Computed values

Crystal; Case; Functional; Remark; r(Hf_attacked–O_leaving) [Å]; Distance of the molecule's bromine atom from the attacked hafnium atom [Å]; Separation between the incoming molecule's Br and the transferred H [Å]; Distance between the leaving O and the transferred H [Å]
amorphous Hf2Si2O5N2; reaction Hf-O + HBr → Hf-Br + H-O of one molecule with one Hf-O bond, at one 2.24 Å bond picked for a low product, with the attacked Hf bonded to 6 O, and the leaving O to 1 Si and 2 Hf at angles of 98° and 142° to the bond, in the product; r²SCAN+rVV10; "a learned potential made the glass; other bonds change too; the molecule splits at another bond first"; 3.12; 2.83; 3.75; 1.08